{"compound": "As2Cd", "space_group": "I4122, No. 98", "system": "-2% (001) biaxial strain", "method": "PBEsol", "strain normal to the (001) plane [%]": 1.712}
{"compound": "Li2O", "space_group": "P42/mnm, No. 136", "system": "+1% (001) biaxial strain", "method": "PBEsol", "strain normal to the (001) plane [%]": -0.395}
{"compound": "ordered In0.2Al0.8Sb", "space_group": "I-4m2, No. 119", "system": "-0.8% (001) biaxial strain", "method": "r2SCAN", "strain normal to the (001) plane [%]": 0.771}
{"compound": "CoLaP", "space_group": "I41md, No. 109", "system": "-1.6% (001) biaxial strain", "method": "r2SCAN", "strain normal to the (001) plane [%]": 1.488}
{"compound": "CdSiP2", "space_group": "I-42d", "system": "-1.5% biaxial strain in the (001) plane", "method": "r2SCAN", "strain normal to the (001) plane [%]": 1.787}
{"compound": "Ir2NiPt", "space_group": "I-4m2, No. 119", "system": "+1.5% (001) biaxial strain", "method": "r2SCAN", "strain normal to the (001) plane [%]": -1.426}
{"compound": "Ga2NP", "space_group": "P4/mmm, No. 123", "system": "+1.2% (001) biaxial strain", "method": "r2SCAN", "strain normal to the (001) plane [%]": -0.685}
{"compound": "AuMgSe4Zn2", "space_group": "I-42m, No. 121", "system": "-1.2% (001) biaxial strain", "method": "r2SCAN", "strain normal to the (001) plane [%]": 1.467}
{"compound": "InSc2Te2Y", "space_group": "P4mm, No. 99", "system": "-0.8% (001) biaxial strain", "method": "r2SCAN", "strain normal to the (001) plane [%]": 0.709}
{"compound": "LuCoIrGe2", "space_group": "I-4m2", "system": "+0.75% biaxial strain in the (001) plane", "method": "r2SCAN", "strain normal to the (001) plane [%]": -0.592}
{"compound": "HfZrSi2O8", "space_group": "I-4", "system": "-1.2% biaxial strain in the (001) plane", "method": "r2SCAN", "strain normal to the (001) plane [%]": 1.135}
{"compound": "Ga2AlBN4", "space_group": "P-42m", "system": "-0.75% biaxial strain in the (001) plane", "method": "r2SCAN", "strain normal to the (001) plane [%]": 0.703}
{"compound": "Cd2GeSe4", "space_group": "I-42m, No. 121", "system": "+2.4% (001) biaxial strain", "method": "r2SCAN", "strain normal to the (001) plane [%]": -3.302}
{"compound": "BaO3Zr", "space_group": "I4/mcm, No. 140", "system": "+1.5% (001) biaxial strain", "method": "PBEsol", "strain normal to the (001) plane [%]": -0.819}
{"compound": "AuGaNi2", "space_group": "P4/mmm, No. 123", "system": "+1.2% (001) biaxial strain", "method": "r2SCAN", "strain normal to the (001) plane [%]": -1.574}
{"compound": "Cu4Ti3", "space_group": "I4/mmm, No. 139", "system": "+2% (001) biaxial strain", "method": "r2SCAN", "strain normal to the (001) plane [%]": -1.790}
{"compound": "Mg4O7Zn3", "space_group": "I4/mmm, No. 139", "system": "-3% (001) biaxial strain", "method": "r2SCAN", "strain normal to the (001) plane [%]": 2.867}
{"compound": "GeSi3Sn2", "space_group": "I-4m2, No. 119", "system": "+3% (001) biaxial strain", "method": "r2SCAN", "strain normal to the (001) plane [%]": -2.396}
{"compound": "AlAs2Ga2P", "space_group": "I-4m2, No. 119", "system": "+0.8% (001) biaxial strain", "method": "r2SCAN", "strain normal to the (001) plane [%]": -0.709}
{"compound": "Li2NaS4Ta", "space_group": "P-42m, No. 111", "system": "+4.5% (001) biaxial strain", "method": "r2SCAN", "strain normal to the (001) plane [%]": -0.452}
{"compound": "NiSiSr", "space_group": "P4/nmm, No. 129", "system": "+1% (001) biaxial strain", "method": "r2SCAN", "strain normal to the (001) plane [%]": -0.971}
{"compound": "Co6Sc3TiZr2", "space_group": "Cmmm, No. 65", "system": "+2.4% (001) biaxial strain", "method": "r2SCAN", "remark": "doubtful: two programs disagree under PBEsol", "strain normal to the (001) plane [%]": -1.284}
{"compound": "Al3P2As", "space_group": "I-4m2", "system": "+3% biaxial strain in the (001) plane", "method": "r2SCAN", "strain normal to the (001) plane [%]": -3.013}
{"compound": "Ge2NiRuSr", "space_group": "I-4m2, No. 119", "system": "+3% (001) biaxial strain", "method": "r2SCAN", "strain normal to the (001) plane [%]": -3.885}